Computed values

Formula  Symmetry  System  Method  Result
orthorhombic AIS(110) surface  -  terminated by AgS over AgS and InS  DFT (r2SCAN)  energy of occupied surface states above the valence band maximum 0.30 eV; mean in-plane tensile surface stress -0.4 N/m
Sr3SiO5  I4/mcm  (101) surface, ending in half a plane of O over O and Sr  DFT (r2SCAN)  energy of occupied surface states above the valence band maximum 0.60 eV; depth of empty surface states below the conduction band minimum 1.30 eV; mean in-plane tensile surface stress 0.5 N/m
alpha-strontium manganite(10-12) surface  P63/mmc  terminated by a half layer of O over Mn  r2SCAN+U  energy of occupied surface states above the valence band maximum 0.25 eV; depth of empty surface states below the conduction band minimum 0.45 eV; mean in-plane tensile surface stress 0.8 N/m
scheelite-type calcium selenate(101) surface  -  terminated by Ca over O  DFT (r2SCAN)  energy of occupied surface states above the valence band maximum 0.24 eV; mean in-plane tensile surface stress 0.6 N/m
GeF2 (germanium difluoride)  Pnma  (211) face, terminated by a half layer of F over F  r2SCAN+rVV10  energy of occupied surface states above the valence band maximum 0.10 eV; mean in-plane tensile surface stress 0.1 N/m
Mg2CdSeS2  Cmc21  (310) surface, ending in MgCdSeS over MgS  r2SCAN+rVV10  energy of occupied surface states above the valence band maximum 0.31 eV; mean in-plane tensile surface stress -0.1 N/m
Ba3Cr2WO9  P63/mmc  (10-12) surface, ending in Ba (out of BaO2) over half a plane of Ba, 2 O (out of BaO2), Cr, 2 O, O, Ba, Cr2W2O8, Ba, O, 2 O, Cr and BaO2  r2SCAN+U  energy of occupied surface states above the valence band maximum 0.19 eV; depth of empty surface states below the conduction band minimum 0.62 eV; mean in-plane tensile surface stress 0.0 N/m
rock-salt CrN  Fm-3m  (111) surface, ending in half a plane of N over Cr  DFT (r2SCAN)  energy of occupied surface states above the valence band maximum 0.12 eV; mean in-plane tensile surface stress 0.6 N/m
C10H14CdN4O4(021) surface  P-1  terminated by N over H  r2SCAN+rVV10  energy of occupied surface states above the valence band maximum 0.11 eV; depth of empty surface states below the conduction band minimum 0.29 eV; mean in-plane tensile surface stress 0.3 N/m
MgO7V3(100) surface  Pnma  terminated by Mg over 2 O, O and 2 V  r2SCAN+U  energy of occupied surface states above the valence band maximum 0.28 eV; depth of empty surface states below the conduction band minimum 0.42 eV; mean in-plane tensile surface stress -1.2 N/m
CaTiF6  Fm-3m  (110) surface, ending in 2 F over CaTiF2  DFT (r2SCAN)  energy of occupied surface states above the valence band maximum 1.01 eV; depth of empty surface states below the conduction band minimum 0.30 eV; mean in-plane tensile surface stress 0.2 N/m
high quartz (silicon dioxide)  -  (11-20) face, terminated by a half layer of Si over 2 O  DFT (r2SCAN)  energy of occupied surface states above the valence band maximum 0.11 eV; depth of empty surface states below the conduction band minimum 0.18 eV; mean in-plane tensile surface stress 2.8 N/m
AlMgO5P(010) surface  P21/c  terminated by O over O and AlO  DFT (r2SCAN)  energy of occupied surface states above the valence band maximum 0.73 eV; depth of empty surface states below the conduction band minimum 0.23 eV; mean in-plane tensile surface stress 0.4 N/m
O14Sr5W3(001) surface  Cc  terminated by Sr over Sr and O  DFT (r2SCAN)  energy of occupied surface states above the valence band maximum 0.37 eV; depth of empty surface states below the conduction band minimum 0.14 eV; mean in-plane tensile surface stress -1.9 N/m
iron(III) vanadate-II(011) surface  -  terminated by 3 O over O  r2SCAN+U  energy of occupied surface states above the valence band maximum 0.45 eV; mean in-plane tensile surface stress 0.2 N/m
BiPSr3(001) surface  Pnma  terminated by 2 Sr over Sr  r2SCAN+rVV10  energy of occupied surface states above the valence band maximum 0.12 eV; mean in-plane tensile surface stress 0.1 N/m
Au2BaS2(001) surface  I41/amd  terminated by a half layer of BaS2 over 2 Au  r2SCAN+rVV10  energy of occupied surface states above the valence band maximum 0.25 eV; mean in-plane tensile surface stress 0.3 N/m
Ga2Ge2O7(100) surface  P21/c  terminated by O over Ga  DFT (r2SCAN)  energy of occupied surface states above the valence band maximum 0.29 eV; mean in-plane tensile surface stress 1.5 N/m
Be2N3P(010) surface  Cmc21  terminated by Be2N3P over Be2N3P  DFT (r2SCAN)  energy of occupied surface states above the valence band maximum 0.35 eV; depth of empty surface states below the conduction band minimum 1.77 eV; mean in-plane tensile surface stress -0.9 N/m
Mo3O14P2Sr(100) surface  P21/m  terminated by Sr over O  r2SCAN+U  energy of occupied surface states above the valence band maximum 0.38 eV; depth of empty surface states below the conduction band minimum 0.16 eV; mean in-plane tensile surface stress -0.2 N/m
BCCl2NSr3(201) surface  Pnma  terminated by SrCl (out of Sr2CCl) over N, SrB, SrC (out of Sr2CCl) and CCl  DFT (r2SCAN)  energy of occupied surface states above the valence band maximum 0.17 eV; depth of empty surface states below the conduction band minimum 1.06 eV; mean in-plane tensile surface stress 0.1 N/m
ZnGa2O4 (zinc gallate)  Imma  (110) face, terminated by a half layer of Ga over ZnGaO4  DFT (r2SCAN)  energy of occupied surface states above the valence band maximum 0.33 eV; mean in-plane tensile surface stress 0.4 N/m
BNOSr(011) surface  P21/c  terminated by SrN over SrO  DFT (r2SCAN)  energy of occupied surface states above the valence band maximum 0.59 eV; depth of empty surface states below the conduction band minimum 1.03 eV; mean in-plane tensile surface stress 0.6 N/m
rutile magnesium fluoride(110) surface  P42/mnm  terminated by F over Mg2F2  DFT (r2SCAN)  energy of occupied surface states above the valence band maximum 0.98 eV; depth of empty surface states below the conduction band minimum 0.12 eV; mean in-plane tensile surface stress 0.5 N/m